DFT results

r2SCAN meta-GGA gives Y$_2$ScInN$_4$ in Cmmm (+1.2% (001) biaxial strain) a volume of 14 Å³ per atom.